Simulation summary

crystal, symmetry, system, method, remark, result
Tl₂KBr₃, Immm, "(010) surface, 9.8 Å film", r2SCAN, -, electron affinity 2.14 eV
ordered Ga₀.₅Al₀.₅Se₀.₅S₀.₅, P3m1, -, LDA, -, softest optical mode frequency at q = 0 (negative if unstable) 73.74 1/cm
Ga₃NiRh₂Hf₃, P6̄2m, "(101̄0) surface, 18.4 Å film", r2SCAN+rVV10, -, surface energy per unit area 2.49 J m-2
Au₆Pd₂Cr, C2/m, "(010) surface, 6.0 Å film", PET-OMat-S (machine-learned potential), not the ground state, surface energy per unit area 1.14 J m-2
ScY₃La₁₂, P4/mmm, "neutral interstitial lanthanum (Laᵢ), 32-atom cell, from the pure elements", PET-MAD-S 1.6 (machine-learned potential), doubtful: it relaxed to a cell whose proportions differ from the given one's by over 8%, E_form 0.68 eV
NbAu2, P6/mmm, -, r2SCAN+D3(BJ)-ATM, -, N(E) within ~0.4 eV of E_F 0.330 states/eV per atom
B2 MnNi, Pm3̄m, "nickel-site tantalum (Ta_Ni), 1 in 16", r2SCAN+rVV10, -, N(E) within ~0.4 eV of E_F 0.437 states/eV per atom; spin polarisation near the Fermi level -24.13 %; total spin magnetic moment of the cell 73 μB; maximum site-projected spin moment 3.862 μB
Mg₅CaAs₄, P3̄m1, "(112̄0) surface, 4.3 Å film", HISS, doubtful: it includes the strain energy of another functional's geometry, surface energy per unit area 0.77 J m-2
ordered Ba₀.₇₅Sr₀.₂₅Si₂, P3̄m1, -, PET-MAD-S 1.6 (machine-learned potential), -, bulk modulus B_0 51 GPa
Pt₉Sc₂Y, P4/mmm, "scandium-site tantalum (Ta_Sc), 1 in 4", PBEsol, -, energy of substitution 0.74 eV
ordered In₀.₄Ga₀.₆N, I4̄m2, "nitrogen-site phosphorus (P_N) (site 2 of 3), 1 in 25", r2SCAN, -, lattice parameter a 3.331 angstrom; c-axis length 23.86 angstrom; average distance from the dopant site to its 4 nearest neighbors 2.327 angstrom; per-atom volume change ΔV/V_0 2.288 %
Nb₂TaC₂, R3̄m, "(112̄0) surface, 7.8 Å film", r2SCAN, -, surface energy per unit area 3.33 J m-2
CaSrSi, F4̄3m, -, HSE12s, -, calculated bandgap 0.84 eV
La2IrPd, P21/m, -, r2SCAN, doubtful: it includes the strain energy of another functional's geometry, formation energy -0.87 eV per atom
Fe₄ScP₂, P4₂/mnm, "iron-site ruthenium (Ru_Fe), 1 in 16", MACE-MPA-0 (machine-learned potential), -, energy of substitution 0.10 eV
TaRb₂Cl₆, Fm3̄m, "(111) surface, 23.0 Å film", TASK, -, N(E) within ~0.2 eV of E_F 1.147 states/eV per atom